Calculated properties

Cr1 Hf1 N4 Ti2 in P2/m, monoclinic, biaxially strained by +1.6% in the (001) plane, cell otherwise fixed / DFT (LDA) / average nearest-neighbor distance: 2.111 Å / shortest Cr–X distance (X in the first shell): 2.122 Å / longest Cr bond length in the first coordination shell: 2.129 Å
HfZrO4 in Pc, +2% uniaxial strain along [010], other dimensions held / DFT (PBE) / average nearest-neighbor distance: 2.090 Å / shortest Zr–X distance (X in the first shell): 2.051 Å / longest Zr bond length in the first coordination shell: 2.331 Å